SiH3N(CH3)2 adsorbed on Si-terminated PtSi(011) (axes b < a < c) precovered with 6.3 Cl per nm², 1.58 nm² cell / optB88-vdW//rev-vdW-DF2 (remark: the same calculation in rev-vdW-DF2 missed its lab check on clean surfaces) / adsorption energy (negative if bound) -0.49 eV